Crystal & Symmetry & System & Method & Remark & Result \\
\hline
amorphous InGaZnO$_4$ with a low mass density of 5.53 g cm⁻³ & - & O atom (bonded to 2 Ga and 1 Zn at 1.83 to 1.97 Å), pristine, quenched model 4 & r2SCAN meta-GGA & such values missed their lab check; a learned potential made the glass & NQCC C_Q for ¹⁷O -5.03 MHz; quadrupole asymmetry parameter η 0.88 \\
N on O's site in amorphous In-Ga-Zn oxide (In:Ga:Zn = 1:3:2) & - & at an O site originally bonded to Ga at 1.86 Å, Ga at 1.89 Å, In at 2.19 Å & DD-PBE0 & a learned potential made the glass; not checked against measurements, and a related check on crystals missed; one site in one model; includes a lasting rearrangement of the glass & E$_c$ − ε(+/-) 1.75 eV; ε(+/-) − E$_v$ 2.21 eV \\
monoclinic HfO2 & P21/c & interstitial N, net spin 0 μB at charge -1 and 1 μB at charge -2 & DD-r²SCAN & a lower electronic state was found; one charge is never the lowest (negative U); one vibration describes it poorly; the host also self-traps holes; such values missed their lab check & 0 K emission peak width (FWHM) for capture of a VBM hole by the -2 charge state 0.56 eV \\
quartz (silicon(IV) oxide) & No. 154 & yttrium at the silicon position (Y$_{\mathrm{Si}}$), charge 0, spin 1/2, about C1 symmetry, nucleus: Si with 4 O at 1.60 to 1.61 Å, 3.53 Å from the atom with the most spin & HSE06 hybrid DFT & the isotropic part lacks core polarization & ²⁹Si HFC A$_{xx}$ (principal value of smallest magnitude) 0.86 MHz; ²⁹Si A-tensor principal component of second-largest magnitude 2.06 MHz; ²⁹Si A-tensor eigenvalue of greatest magnitude 2.17 MHz \\
In-Ga-Zn oxide (amorphous, 2:1:2 metal atomic ratio) & - & O atom (bonded to 2 In, 1 Ga and 1 Zn; 3.56 Å from the defect) at an O vacancy (charge +2; the missing O was bonded to 2 In and 2 Zn; nearest metals In at 2.4 Å, Zn at 2.7 Å, In at 2.8 Å, Zn at 3.2 Å and In at 3.6 Å) & r2SCAN meta-GGA & such values missed their lab check; a learned potential made the glass; includes a lasting rearrangement of the glass & NQCC C_Q for ¹⁷O 1.73 MHz; quadrupole asymmetry parameter η 0.46 \\
platinum dialuminide (PtAl$_2$) & No. 225 & chlorine in an interstitial position (Cl$_{\mathrm{i}}$), at 1 bar Cl$_2$, assuming no compound formation & r2SCAN meta-GGA & not checked against measurements; a lower, broken-up form of the interstitial isn't counted & common logarithm of the equilibrium Cl-to-host atom ratio in solid solution at 100 °C -35.1; common logarithm of the equilibrium Cl-to-host atom ratio in solid solution at 400 °C -20.6; common logarithm of the equilibrium Cl-to-host atom ratio in solid solution at 800 °C -13.8 \\
bare copper(111) & - & reaction C2H3O2* → CH3* + CO2 at a full inhibitor layer of acetic acid (bound by AcOH → C2H3O2* + ½ H2; 6.7 per nm²), cell footprint 1.48 nm² & r²SCAN+rVV10 & this method missed its lab check on layers' densities and losses; the gaseous product is hardly bound there & energy change of reaction, with the products still adsorbed 2.63 eV \\
amorphous In-Zn-O with In:Zn = 1:1 & - & O atom (bonded to 3 In and 1 Zn at 2.00 to 2.35 Å), pristine, quenched model 2 & r2SCAN meta-GGA & such values missed their lab check; a learned potential made the glass & NQCC C_Q for ¹⁷O 1.92 MHz; quadrupole asymmetry parameter η 0.67 \\
hydroxylated wurtzite ZnO(0001), with 5.6 bridging OH per nm² & - & reaction O-H* + GaMe3 → O-GaMe2* + CH4 (first ligand exchange), 1.08 nm² cell & ωB97M-V//r²SCAN+rVV10 & r2SCAN+rVV10 missed its lab check on barriers; the polar slab has an unscreened field & ΔE$_{TS}$ with reactants at infinite separation as reference -0.03 eV; barrier for the back reaction of the adsorbed products 2.14 eV \\
NH$_2$/H-terminated Si(100)-(2×1) (one of each per dimer, all NH$_2$ on the same side of the dimer row) & - & gain peak (mostly the bend of NH bonded to Mo and Si) in the infrared difference spectrum (after less before, reacting groups only, field normal to the surface, 20 cm-1 line width) of the step N-H* + MoO2Cl2 → N-MoO2Cl* + HCl, cell covering 1.2 square nanometres & r²SCAN+rVV10 & not checked against measurements; this method's intensities are noisy on Si and Ge, and weak ones by twofold or more; the product may have lower forms & IR band strength gained per cell, quoted for a single line with the same peak height 23 km/mol \\
RuO on Zn-precovered Ru(0001) (13.8 Zn/nm²) & - & 1.02 nm² of surface per periodic cell & rev-vdW-DF2 & - & net Bader charge of the adsorbate -0.84 e; ΔΦ$_{ads}$ 0.14 eV; highest-frequency harmonic mode of the adsorbate 552 cm⁻¹ \\
regular C-C bond with added 2 F near the interface of SiO2 on the polar faces of 4H-SiC (model 4) & - & in the 4H-SiC, 1.1 Å away from interface 1 with SiO$_2$, Si face (0001) & HSE06 hybrid DFT & one site in one model; a metastable level; the passivant doesn't stay bonded at the defect; the defect moves or rebonds away from this site; this method missed its lab check & 0/-1 CTL referenced to the 4H-SiC VBM 1.97 eV; -1/-2 CTL referenced to the 4H-SiC VBM 1.65 eV \\
TaN(100) slab (cubic polymorph), initially bare, with Cl surface coverage of 7.8 atoms per square nanometre & - & removal of one surface atom as TaCl5(g), simulation cell with a 0.77 nm² cross-section parallel to the surface & rev-vdW-DF2//r²SCAN+rVV10 & not checked against measurements; an upper bound; r2SCAN+rVV10's magnetism here may be an artefact; the starting surface has a lower form & minimum removal energy over the sites sampled, any ligands coming from the surface 4.95 eV \\
Mo on Hf's site in a stack of monoclinic HfO2(010) between Mo(110) electrodes with 5.6 more O per nm² & - & within the monoclinic HfO$_2$ layer, d = 3.2 Å from the electrode's outermost plane, interface 1, 7 O neighbours, 9.4×10¹³ cm^-2 & HSE06 hybrid DFT & one site in one model & number of electrons the electrode gains from the defect, from Bader analysis 0.00; Bader charge on Mo 2.35 e \\
interstitial H near the interface of Si3N4 on Si(001) & - & 1.0 Å into the Si from interface 1, bonded to 1 N at charge +1, bonded to 1 Si at charge -1 & HSE06 hybrid DFT & one site in one model; a metastable level; this method missed its lab check & trap energy E$_T$ − E$_V$ for the 0/-1 transition, referenced to the Si valence band 0.51 eV; E$_{CBM}$(Si) − ε(0/-1) 0.61 eV; ε(0/-1) − E$_{VBM}$, a-Si$_3$N$_4$ 2.03 eV; trap level (0/-1) below E$_C$ of a-Si$_3$N$_4$ 2.41 eV \\
amorphous In-Ga-O with In:Ga = 3:1 & - & O atom (bonded to 1 In and 2 Ga; 2.49 Å from the defect) at interstitial H (charge +1; as a hydroxyl; nearest metals In at 2.6 Å, In at 2.6 Å, Ga at 2.8 Å, In at 2.8 Å and In at 3.2 Å) & r2SCAN meta-GGA & such values missed their lab check; a learned potential made the glass; includes a lasting rearrangement of the glass & NQCC C_Q for ¹⁷O 5.77 MHz; quadrupole asymmetry parameter η 0.66 \\